Calculated properties

1. ordered Na0.5Li0.5GaS2 (I-4): GGA-PBEsol (remark: without LO-TO splitting) highest optical phonon frequency at Γ 362 cm^-1
2. Ni2TaAl3 (Cmmm), on the lattice of Ti2TaAl3: GGA-PBEsol (remark: without LO-TO splitting) highest optical phonon frequency at Γ 310 cm^-1
3. KBaAgVSe4 (I-4): GGA-PBEsol (remark: without LO-TO splitting) highest optical phonon frequency at Γ 324 cm^-1
4. Ga2AlPSb2 (P3m1): HISS (remark: without LO-TO splitting) highest optical phonon frequency at Γ 372 cm^-1
5. Au2In (Fd-3m): WC (remark: without LO-TO splitting) highest optical phonon frequency at Γ 231 cm^-1
6. TaPd2 (Immm), -1.5% uniaxial strain along [001]: HSE (remark: without LO-TO splitting) highest optical phonon frequency at Γ 216 cm^-1
7. ordered Sn0.4Ge0.6Se0.2Te0.8 (R3m), biaxially strained by -1.6% in the (11-20) plane: r2SCAN+rVV10 (remark: without LO-TO splitting) highest optical phonon frequency at Γ 178 cm^-1
8. HfSeH2 (Pmn21), [100] axis strained by +2%, remaining dimensions unchanged: r²SCAN (remark: without LO-TO splitting) highest optical phonon frequency at Γ 1367 cm^-1
9. Au10CoNi (I4/mmm): PET-OMat-S (machine-learned potential) (remark: not the ground state; without LO-TO splitting) highest optical phonon frequency at Γ 198 cm^-1
10. In4PN2Sb (P-4m2): HSE (remark: without LO-TO splitting) highest optical phonon frequency at Γ 470 cm^-1
11. ordered In0.5Al0.5Sb0.25As0.75 (P-4m2), +0.75% axial strain in the [001] direction: DFT-LDA (remark: without LO-TO splitting) highest optical phonon frequency at Γ 356 cm^-1
12. Mg2ZnO3 (P-6m2), biaxially strained by +2% in the (0001) plane: GGA-PBEsol (remark: without LO-TO splitting) highest optical phonon frequency at Γ 604 cm^-1
13. La2Sc2Sn2N (I4/mmm): HSE (remark: without LO-TO splitting) highest optical phonon frequency at Γ 358 cm^-1
14. CGeSi3 (R3m): GGA-PBEsol (remark: without LO-TO splitting) highest optical phonon frequency at Γ 727 cm^-1
15. PtPdS4 (P21/c): r2SCAN+rVV10 (remark: without LO-TO splitting) highest optical phonon frequency at Γ 466 cm^-1
16. MgScIrCu (F-43m): r²SCAN (remark: without LO-TO splitting) highest optical phonon frequency at Γ 301 cm^-1
17. CsO4I (F-43m): DFT-LDA (remark: without LO-TO splitting) highest optical phonon frequency at Γ 782 cm^-1
18. Ba2HFCl2 (P-4m2): vdW-DF2 (remark: without LO-TO splitting) highest optical phonon frequency at Γ 818 cm^-1
19. ordered Ba0.5Sr0.5AgP (P-3m1): PET-OMAD-S (machine-learned potential) (remark: without LO-TO splitting) highest optical phonon frequency at Γ 239 cm^-1
20. NaLuBi2O6 (R3): r2SCAN+D3(BJ)-ATM (remark: without LO-TO splitting) highest optical phonon frequency at Γ 555 cm^-1
21. Li4HF3 (Pm-3m), shear strain of +2.25% between the [110] and [001] directions: GGA-PBEsol (remark: without LO-TO splitting) highest optical phonon frequency at Γ 949 cm^-1
22. Ti3N4 (R-3m), on the lattice of Hf3N4: PET-OMAD-S (machine-learned potential) (remark: without LO-TO splitting) highest optical phonon frequency at Γ 561 cm^-1
23. HfZr2S2Se4 (P3m1), pressurized to 1.5 GPa: r2SCAN+D3(BJ) (remark: without LO-TO splitting) highest optical phonon frequency at Γ 329 cm^-1
24. RbCaAs (P4/nmm): GGA-PBEsol (remark: without LO-TO splitting) highest optical phonon frequency at Γ 221 cm^-1